compound & symmetry & case & functional & remark & defect formation energy [eV] \\
\hline
Al1 C2 Ta2 Ti1 & #194 & neutral vacant Ta site, vs. pure elements, 48 atoms/cell & r2SCAN+SOC & - & 4.44 \\
CdZnTe2 & P-4m2 & neutral Cd-on-Te antisite (next to 4 Cd), 32-atom cell, from the pure elements & MACE-MPA-0 (machine-learned potential) & - & 2.27 \\
plutonium triiodide & #63 & neutral vacant Pu site, 24-atom host supercell, Pu-rich regime & BEEF-vdW & doubtful: it includes the strain energy of another functional's geometry & 5.56 \\
Ba1 F5 Ti1 & #15 & neutral H in an interstitial position, vs. pure elements, 42 atoms/cell & PBEsol & - & 0.50 \\
Ir1 Ru1 Si2 Y1 & #119 & neutral vacant Ru site, vs. pure elements, 25 atoms/cell & r2SCAN & - & 2.26 \\
Ga2 Ni1 Sc6 & #189 & neutral native Sc interstitial, vs. pure elements, 27 atoms/cell & PET-OMat-S (machine-learned potential) & - & 1.32 \\
Co1 Ru1 Si2 Y2 & #115 & neutral H in an interstitial position, vs. pure elements, 24 atoms/cell & r2SCAN+rVV10 & doubtful: it includes the strain energy of another functional's geometry & -0.73 \\
Mn8 Ta3 Ti1 & #156 & neutral vacant Mn site (site 1 of 4), vs. pure elements, 36 atoms/cell & r2SCAN & doubtful: the cells may be in different spin or electronic states, so their differences needn't come from the stated change & 1.95 \\
Ag1 Ga1 O8 Se2 & #12 & neutral vacant O site (site 1 of 3), vs. pure elements, 48 atoms/cell & LDA & doubtful: it includes the strain energy of another functional's geometry & 0.29 \\
Mg5 N8 Ta3 & #166 & neutral Mg antisite on the Ta site, vs. pure elements, 32 atoms/cell & HSE06 & doubtful: it includes the strain energy of another functional's geometry & 2.87 \\
Ag1 F6 Sn1 & #2 & neutral vacant Ag site, vs. pure elements, 32 atoms/cell & LDA & doubtful: it includes the strain energy of another functional's geometry & 4.05 \\
Mo1 Se3 Ta1 Te1 & #25 & neutral vacant Te site, vs. pure elements, 24 atoms/cell & r2SCAN+rVV10 & doubtful: the cells may differ in a second way, such as a distortion that only some of them made, so their differences needn't come from the stated change & 2.34 \\
Ir1 Ru1 Y4 & #15 & neutral vacant Y site (12-fold site), vs. pure elements, 24 atoms/cell & HSE06 & doubtful: it includes the strain energy of another functional's geometry & 2.38 \\
As1 Mo1 P1 & #12 & neutral Mo antisite on the As site, vs. pure elements, 36 atoms/cell & PBEsol & - & 2.42 \\
Ba3 In7 Mg2 & #12 & neutral vacant In site (7-fold site), vs. pure elements, 36 atoms/cell & SevenNet-0 (machine-learned potential) & - & 0.65 \\
Hf1 Mg1 Sc2 & #123 & neutral Hf antisite on the Mg site, vs. pure elements, 48 atoms/cell & PET-MAD-S 1.6 (machine-learned potential) & - & 0.96 \\